With r2SCAN, we obtain for Gd2Zn2O5 (space group Pca2_1, No. 29) a volume of 13.4 Å³ per atom.
Calculations on SrMg3In (space group Pmma, No. 51) with r2SCAN yield a volume of 27.6 Å³ per atom.
Calculations on Nb2MoO7 (space group P1) with r2SCAN+rVV10 yield a volume of 11.7 Å³ per atom.
Calculations on Cs5Ni2Fe3O10 (space group Cc, No. 9) with r2SCAN+U yield a volume of 18.1 Å³ per atom.